FeSi-type RuSi (space group P213), interstitial Ti by HSE06 + a hydrogenic model with r²SCAN's band mass (remark: an unsure finite-size correction; a lower state may be missing; spin-orbit coupling matters here, and is left out; less sure for a partly filled d or f shell; a level near a band edge may be too shallow; this method missed its lab check) -> transition level above valence band (+1/0) 0.74 eV, transition level below conduction band (+1/0) 0.01 eV
N on O's site in amorphous In-Ga-Zn oxide (In:Ga:Zn = 2:1:3), at an O site originally bonded to Ga at 1.86 Å, Zn at 1.99 Å, Zn at 2.07 Å, In at 2.24 Å by DFT (r2SCAN) (remark: a learned potential made the glass; not checked against measurements, and a related check on crystals missed; one site in one model) -> transition level above valence band (+1/-1) 0.10 eV